First-principles data

According to r2SCAN, CaZnOSe (space group No. 36) has an abs(CQ) for Zn of 20.1 MHz, a highest zero-field quadrupole resonance frequency of the Zn nuclei of 5.82 MHz, an EFG tensor eigenvalue Vzz for O of 5.66 ×10²¹ V/m², an asymmetry parameter η of the O EFG tensor of 0.68, an abs(CQ) for O of 3.50 MHz and a highest zero-field quadrupole resonance frequency of the O nuclei of 0.977 MHz.
At the r2SCAN level, Mg14GaSb (space group Amm2) shows an abs(CQ) for Sb of 54.8 MHz and a highest zero-field quadrupole resonance frequency of the Sb nuclei of 15.7 MHz.
According to r2SCAN, Ti₂AuN (space group No. 194) has an abs(CQ) for N of 0.153 MHz and a highest zero-field quadrupole resonance frequency of the N nuclei of 0.115 MHz.
According to r2SCAN, Cs₂RbAg₂F₇ (space group No. 139) has an abs(CQ) for Rb of 0.350 MHz, a highest zero-field quadrupole resonance frequency of the Rb nuclei of 0.175 MHz, an EFG tensor eigenvalue Vzz for Ag of 2.41 ×10²¹ V/m² and an asymmetry parameter η of the Ag EFG tensor of 0.00.
According to r2SCAN, NiTi₃S₆ (space group No. 163) has an abs(CQ) for S of 6.54 MHz and a highest zero-field quadrupole resonance frequency of the S nuclei of 3.30 MHz.
At the r2SCAN level, RbCr₄TiSe₈ (space group No. 12) shows an abs(CQ) for Ti of 21.7 MHz and a highest zero-field quadrupole resonance frequency of the Ti nuclei of 4.56 MHz.
At the r2SCAN+rVV10 level, C₇H₆BNO₃ (space group No. 14) shows an abs(CQ) for N of 5.57 MHz and a highest zero-field quadrupole resonance frequency of the N nuclei of 5.32 MHz.
At the r2SCAN level, quartz-type boron arsenate shows an abs(CQ) for As of 28.2 MHz and a highest zero-field quadrupole resonance frequency of the As nuclei of 14.2 MHz.
According to r2SCAN, ZrCuGe2 (space group P4/nmm) has an abs(CQ) for Cu of 5.20 MHz and a highest zero-field quadrupole resonance frequency of the Cu nuclei of 2.60 MHz.
According to r2SCAN, LaCuGa2Si (space group Imm2) has an abs(CQ) for Cu of 14.9 MHz, a highest zero-field quadrupole resonance frequency of the Cu nuclei of 7.47 MHz, an EFG tensor eigenvalue Vzz for Si of -2.66 ×10²¹ V/m² and an asymmetry parameter η of the Si EFG tensor of 0.06.
At the r2SCAN level, Y5MgIn3 (space group P63/mcm) shows an abs(CQ) for In of 133 MHz and a highest zero-field quadrupole resonance frequency of the In nuclei of 21.9 MHz.
At the r2SCAN+rVV10 level, KH₂SeI (space group No. 51) shows an abs(CQ) for I of 31.6 MHz and a highest zero-field quadrupole resonance frequency of the I nuclei of 8.88 MHz.